Simulation summary

SrCa3Sn4O12 in Pm, Al_{Sn} center (site 2 of 2), 1 out of 8
functional: PBEsol
calculated largest energy gap near the Fermi level: 2.440 eV
calculated HOMO-LUMO gap: 0.000 eV

BaS2 in C2/c
functional: PBEsol
total (electronic + ionic) dielectric constant: 10.3

Mg2PdNi in P4/mmm, Co_{Ni} center, 25% Co substitution
functional: PBEsol
lattice constant a: 4.282 Å
c: 3.177 Å
mean distance between the dopant and its 12 nearest neighbours: 2.781 Å
ΔV/V (per-atom volumes): -0.396 %

Sc2CoSiGe in C2/m
functional: PBEsol
electronic DOS in a window of about ±0.2 eV centered on the Fermi energy: 0.636 states/eV per atom
Hill shear modulus: 79.98 GPa
isotropic Young's modulus in the Voigt–Reuss–Hill (VRH) scheme: 197.5 GPa
ν (Hill average): 0.235
longitudinal wave speed c_L in a polycrystal: 6.673 km s⁻¹
transverse wave speed c_T in a polycrystalline solid: 3.929 km s⁻¹

orthorhombic gadolinium nickelate, (100) surface plane, 8.2 Å thick
functional: MACE-MPA-0 (machine-learned potential)
specific surface energy: 1.39 J/m2

Sc4ZrAg in P4/mmm, (101) surface plane, 9.3 Å thick
functional: optB86b-vdW
electronic DOS in a window of about ±0.2 eV centered on the Fermi energy: 1.538 states/eV per atom

MgZr3Ti2 in P4/mmm
functional: SevenNet-l3i5 (machine-learned potential)
Hill shear modulus: 18.34 GPa
isotropic Young's modulus in the Voigt–Reuss–Hill (VRH) scheme: 51.48 GPa
elastic stiffness coefficient c11: 113.8 GPa
elastic stiffness coefficient c12: 75.33 GPa
elastic stiffness coefficient c13: 80.01 GPa
elastic stiffness coefficient c33: 103.9 GPa

Ti2GaN, (11-20)-oriented film, slab thickness of about 9 Å, indexed in the ordered cell, Ti atoms nearest the surface replaced with Zr
functional: HSEsol
maximum local spin moment: 0.108 μ_B